Calculated properties

Within HSE06, a near-interface C dangling bond (three C–Si back bonds) in model 2 of polar-face 4H-SiC/SiO2 after H addition (in the 4H-SiC, 0.9 Å away from interface 2 with SiO2, C face (000-1)) (remark: one site in one model; a lower structure may be missing; this method missed its lab check) is found to have a binding energy of H relative to a free H atom (positive if bound), charge state 0 before and after binding of 4.52 eV, an energy required to remove the bound H as a free atom when the Fermi level lies at the 4H-SiC valence band maximum (VBM) of 4.52 eV, a binding energy relative to an isolated H atom with the Fermi level at midgap of 4H-SiC (positive = bound) of 4.52 eV and a H binding energy Eb (free-atom reference, positive if bound, EF at the 4H-SiC CBM) of 3.16 eV.